Computed values

non-crystalline InGaZnO4, O atom (bonded to 1 Ga and 2 Zn; 3.82 Å from the defect) at interstitial H (charge +1; as a hydroxyl; nearest metals Zn at 2.3 Å, Zn at 2.6 Å, Zn at 2.6 Å, Zn at 2.7 Å and Ga at 2.8 Å) by r2SCAN (remark: such values missed their lab check; a learned potential made the glass) => ¹⁷O quadrupole coupling constant (C_Q) 5.16 MHz, asymmetry parameter of the nuclear quadrupole interaction 0.17